First-principles data

## uncovered (111) face of palladium, C atom (bonded to 2 H, O and C) of intact adsorbed EtOH, coverage 0.95 per nm²
r2SCAN on r2SCAN+rVV10 geometries results
Bader charge of C (ground state): 0.48 e
Bader charge of C (with the core hole, counting its charge): -0.61 e
adsorbate's gain of Bader electrons with the core hole (which overstates the charge transfer): 0.35

## amorphous phase of In-Ga-Zn-O with 2:1:1 cation stoichiometry, O atom (bonded to 3 In and 1 Ga; 3.14 Å from the defect) at interstitial H (charge -1; as H on metal; nearest metals In at 1.8 Å, In at 2.7 Å, Zn at 2.8 Å, Zn at 2.9 Å and Zn at 3.5 Å)
r2SCAN results
remark: such values missed their lab check; a learned potential made the glass; usually not the lowest form at this charge
quadrupole coupling C_Q of ¹⁷O: -1.49 MHz
field-gradient asymmetry η: 0.40

## InAlP2 (P-4m2) at a substitutional C doping level of 1.4×10²¹/cm³ (12.5% of In positions), ordered alloy, periodic array of neutral dopants, at the undoped r2SCAN lattice, site symmetry m, no spin-orbit coupling
TASK on r2SCAN geometries results
remark: not checked against measurements; another form is close in energy, and other methods may prefer it
energy of the conduction valley at 0.21 of the way from Γ to Z relative to the band edge (undoped host): 0.113 eV
energy of the conduction valley at R relative to the band edge (undoped host): 0.117 eV

## amorphous HfO2 with 6.7 F atoms/nm², O atom (bonded to Mo, and to Hf of the surface; one of 2 alike) of intact adsorbed MoO2Cl2, coverage 0.84 per nm²
HSE06 ΔSCF on r2SCAN+rVV10 geometries results
remark: not checked against measurements; one small patch, and a learned potential made the glass; the surface is metastable, as it has a lower form; at best metastable, as a reacted form is lower; less sure, as electrons probably drifted into a level that the hole pulls down
core-level O 1s binding-energy shift (relative to O bonded to Mo in gaseous MoO2Cl2): -0.16 eV

## single Nb adatom on the W(110) surface
PBEsol results
remark: the same calculation in r2SCAN+rVV10 missed its lab check on metal adatoms
adsorption energy from the free atom (negative if bound): -7.170 eV

## amorphous In-Ga-Zn oxide (In:Ga:Zn = 5:1:3), O atom (neighbours Ga at 1.82 Å (which has 4 O), Zn at 1.99 Å (4 O), In at 2.10 Å (5 O); 2.57 Å from the defect) at an O vacancy (charge +2; the missing O was bonded to 2 In and 1 Ga; nearest metals In at 1.4 Å, In at 2.5 Å, Zn at 2.9 Å, Ga at 3.0 Å and Zn at 3.3 Å), 1 eV broadening, energy scale calibrated to ZnO's measured peak
r2SCAN with half a core hole results
remark: such values missed their lab check; a learned potential made the glass; includes a lasting rearrangement of the glass
onset of the O K-edge absorption (where the cross-section reaches 0.25 Mb): 531.56 eV
centroid of the O K-edge absorption (over 528 to 548 eV): 538.78 eV
peak energy of the O K-edge absorption (1st of 4 peaks): 534.5 eV
peak energy of the O K-edge absorption (2nd of 4 peaks): 537.4 eV
peak energy of the O K-edge absorption (3rd of 4 peaks): 540.9 eV
peak energy of the O K-edge absorption (4th of 4 peaks): 546.6 eV

## gas-phase dissociative ionization e⁻ + NbCl5(PMe3) → NbCl5 + PMe3⁺ + 2 e⁻
B2GP-PLYP-D3(BJ)//ωB97X-D3(BJ) results
remark: not checked against measurements
thermochemical threshold energy at 0 K: 9.17 eV

## amorphous indium zinc oxide with an atomic In:Zn ratio of 1:2, O atom (bonded to 4 Zn; 3.51 Å from the defect) at an O vacancy with one H 2.5 Å away (charge -1; as H on metal; the missing O was bonded to 1 In and 3 Zn; the metals nearest to the vacant site are In at 1.6 Å, Zn at 1.8 Å, Zn at 1.8 Å, Zn at 2.1 Å and In at 3.4 Å)
HSE06 on r2SCAN geometries results
remark: such values missed their lab check; a learned potential made the glass; it may ionize in a larger cell; metals trap two of the electrons, and in HSE06 such forms are almost never as stable as charge +1
quadrupole coupling C_Q of ¹⁷O: -2.61 MHz

## amorphous phase of In-Ga-Zn-O with 3:2:1 cation stoichiometry, O atom (bonded to 2 In and 1 Ga; 3.03 Å from the defect) at interstitial H (charge -1; as a hydroxyl; nearest metals Ga at 2.3 Å, In at 2.5 Å, Ga at 2.5 Å, In at 2.6 Å and In at 2.9 Å)
LAK on r2SCAN geometries results
remark: such values missed their lab check; a learned potential made the glass; metals trap two of the electrons, and in HSE06 such forms are almost never as stable as charge +1; includes a lasting rearrangement of the glass
quadrupole coupling C_Q of ¹⁷O: 4.96 MHz

## Si0.5Ge0.5(100), with OH on each dimer's Si and H on its Ge, on alternate sides of the row, band of the Si-O stretch of OH bonded to Si (mixed with the bend of OH bonded to Si; motion of the slab's own bonds; the lower in wavenumber of 2 such; 3 modes per cell) at the reacting site before the step O-H* + MoO2Cl2 → O-MoO2Cl* + HCl, 1.2 nm² cell
PBEsol results
remark: not checked against measurements; one random arrangement of the alloy; rough, from few k-points
infrared intensity (per cell, summed over both in-plane directions): 410 km/mol

## hydroxylated (101) face of α-cristobalite SiO2 with 4.9 OH nm⁻² present as single silanols, loss peak (mostly the O-H stretch of weakly hydrogen-bonded OH bonded to Si) in the infrared difference spectrum (after less before, reacting groups only, field normal to the surface, 20 cm-1 line width) of the step Zn-O-H* + HfCl4 → Zn-O-HfCl3* + HCl (earlier: ZnMe2 binds at O-H and loses Me as CH4, then H2O replaces the grafted group's Me with OH, releasing CH4), 1.6 nm² cell
r2SCAN+rVV10 results
remark: not checked against measurements; the product may have lower forms
infrared intensity lost (per cell, as that of one line of the same height): 16 km/mol

## TiAlN2 (I41/amd), Ar migration by the interstitial mechanism, at rest Ar takes a site of N and pushes that atom out, in the fastest direction, within the (001) plane, under 1 bar of Ar, as if the solution stayed dilute and no compound formed
r2SCAN+rVV10 + harmonic transition-state theory on rescaled r2SCAN geometries and vibrations results
remark: not checked against measurements; the small cell strains the interstitial, raising its energy; the small cell strains the saddle, raising its energy
log10 of the permeability in atoms/(m s) (100 °C): -209.4
log10 of the permeability in atoms/(m s) (400 °C): -109.4
log10 of the permeability in atoms/(m s) (800 °C): -63.0

## C on S's site beside C on S's site across the layer in free-standing monolayer 2H-MoS2
r2SCAN+rVV10 results
remark: not checked against measurements
binding energy (positive if they attract) (between neutral defects): 0.52 eV

## freestanding ZrO2 membrane with (-111) faces and 6 cation layers, derived from the monoclinic P21/c polymorph, with 2 H2O taken up on each face, doped with 1 La for Zr and 1 interstitial H per 44 Å² cell, dopants in the outermost cation layer
LDA on r2SCAN+rVV10 geometries results
remark: the same calculation in r2SCAN+rVV10 missed its lab check
segregation energy from the film's middle (negative if favorable): -1.393 eV per La

## amorphous phase of In-Ga-Zn-O with 1:2:1 cation stoichiometry, In atom (bonded to 6 O at 2.10 to 2.32 Å), defect-free, quenched sample 5
HSE06 on r2SCAN geometries results
remark: such values missed their lab check, which had only other elements; a learned potential made the glass
quadrupole coupling C_Q of ¹¹⁵In: 240 MHz

## the reaction Mo(PF3)5* → Mo(PF3)4* + PF3* on Si-terminated Mo5Si3(110)
harmonic transition-state theory on RPBE//rev-vdW-DF2 results
log10 of the forward rate constant in s⁻¹ (200 °C): 6.5
log10 of the forward rate constant in s⁻¹ (300 °C): 7.7
log10 of the forward rate constant in s⁻¹ (400 °C): 8.5
log10 of the backward rate constant in s⁻¹ (300 °C, per site at unit coverages): -4.4